When a single Ag adatom on Ir(111) under 3% of biaxial tension is calculated with RPBE (remark: the same calculation in r2SCAN+rVV10 missed its lab check on metal adatoms), the E_ad, free-atom reference (negative for exothermic adsorption) is -2.155 eV.
When a single Pt adatom on Al(111) under 3% of biaxial compression is calculated with DFT (PBEsol) (remark: the same calculation in r2SCAN+rVV10 missed its lab check on metal adatoms), the E_ad, free-atom reference (negative for exothermic adsorption) is -6.522 eV.